DFT results

At the LAK on r²SCAN geometries level, an In atom (bonded to 5 O at 2.09 to 2.24 Å) in amorphous InGaZnO4 of low density (5.53 g/cm³) (defect-free, quenched sample 2) (remark: such values missed their lab check, which had only other elements; a learned potential made the glass) shows a ¹¹⁵In nuclear quadrupole coupling constant (C_Q) of -207 MHz.